CuMg4Zn (I422) by DFT-r2SCAN => ρλ product along the least favorable axis 13.0 ×10⁻¹⁶ Ω m²
AgMg4Rh3 (I4/mmm) by DFT-r2SCAN => C_abs/V of a small sphere in water (400–700 nm) 23 μm²/μm³, C_abs/V of a small sphere in water (700–1350 nm) 5.2 μm²/μm³
CrPaGe2O8 (I-4m2) by r²SCAN+U => shortest Ge–O distance 1.73 Å, shortest Cr–O distance 2.10 Å, shortest Pa–O distance 2.16 Å
MoSiZr (I4/mmm) by DFT-r2SCAN => Zr-4d N(E_F) per eV per Zr atom 0.49, Mo-4d N(E_F) per eV per Mo atom 0.66, Si-3p N(E_F) per eV per Si atom 0.16
CoCrPt2 (P4/mmm) by DFT-r2SCAN => Cr local moment 3.17 μ_B, Co local moment -2.02 μ_B, Pt local moment -0.13 μ_B
Sc3SBr4Cl3 (P3m1) by r²SCAN+rVV10 => energy above hull (E_hull) 29 meV/atom, cohesive energy 4.49 eV atom⁻¹, mass per unit volume 3.33 g/cm3
(NH4)2Cd3(SO4)3(OH)2·2H2O (Cmc2_1) by r²SCAN+SOC => SOC-corrected r2SCAN band gap 4.22 eV
Te2Ti (P6_3mc) by r²SCAN+rVV10 => C_abs/V of a small sphere in water (400–700 nm) 13 μm²/μm³, C_abs/V of a small sphere in water (700–1350 nm) 7.8 μm²/μm³
K2O10UW2 (Pnma) by DFT-r2SCAN => calculated E_g (direct) 2.52 eV, calculated electronic band gap E_g with SOC included 2.14 eV
Zn3InGa3 (P63/mmc) by DFT-r2SCAN => ⟨V_Bader⟩(Zn) 16.4 Å3, ⟨V_Bader⟩(In) 22.1 Å3, ⟨V_Bader⟩(Ga) 18.6 Å3
OZn2Zr3 (P4_132) by DFT-r2SCAN => E_f -1.13 eV atom⁻¹
BaIn2O7Zn3 (P6_3mc) by DFT-r2SCAN => average volume per atom 13.9 Å^3/atom
AsCrSe (Pca2_1) by DFT-r2SCAN => E_f -0.53 eV atom⁻¹
BaGaGe2Pd (I-4m2) by DFT-r2SCAN => number of 5p electrons per barium atom in filled states 5.9, barycentre of the filled part of the Ba 5p band referenced to the Fermi energy -13.44 eV, number of 4d electrons per palladium atom in filled states 9.4, barycentre of the filled part of the Pd 4d band referenced to the Fermi energy -3.05 eV, number of 4s electrons per gallium atom in filled states 1.2, barycentre of the filled part of the Ga 4s band referenced to the Fermi energy -6.68 eV
CoMo5Ta6 (Immm) by DFT-r2SCAN => number of 5d electrons per tantalum atom in filled states 3.9, barycentre of the filled part of the Ta 5d band referenced to the Fermi energy -2.28 eV, number of 4d electrons per molybdenum atom in filled states 5.4, barycentre of the filled part of the Mo 4d band referenced to the Fermi energy -2.14 eV, number of 3d electrons per cobalt atom in filled states 7.7, barycentre of the filled part of the Co 3d band referenced to the Fermi energy -2.30 eV
FrAuPaTe3 (Cmcm) by r²SCAN+rVV10 => magnetic moment 0.00 Bohr magnetons per atom
GdMo2O8Tl (P-3m1) by DFT-r2SCAN => E_f -2.39 eV atom⁻¹
ordered SrGe1.5Si0.5 (Fmmm) by DFT-r2SCAN (remark: elastically unstable) => C44 -14.0 GPa, C55 36.3 GPa, C66 16.5 GPa
C18H32O22Y2 (P-1) by r²SCAN+rVV10 => energy separation between the two highest valence bands 0.18 eV
HfRhZn (Cmcm) by DFT-r2SCAN => E_f -0.74 eV atom⁻¹
Br8KSn2V (P-1) by r²SCAN+U+rVV10 => calculated E_g (direct) 1.29 eV, calculated electronic band gap E_g with SOC included 1.28 eV
Sc5NiPt4 (P4/mmm) by DFT-r2SCAN => ⟨V_Bader⟩(Sc) 10.2 Å3, ⟨V_Bader⟩(Ni) 20.8 Å3, ⟨V_Bader⟩(Pt) 25.3 Å3
CuDy2RbS3Se (Cmcm) by r²SCAN shifted to the HSE06 gap => long-wavelength limit of the optical refractive index n_∞ 2.40, ε_inf 5.76, real part of the complex refractive index at 589 nm 2.59, optical birefringence (λ → ∞) 0.152, birefringence at a wavelength of 589 nm 0.191, E_onset (direct absorption, α = 1/μm) 2.17 eV
Au6GaY2 (P-3m1) by DFT-r2SCAN => Y-4d N(E_F) per eV per Y atom 0.75, Au-5d N(E_F) per eV per Au atom 0.069, Ga-4s N(E_F) per eV per Ga atom 0.078, Ga-4p N(E_F) per eV per Ga atom 0.39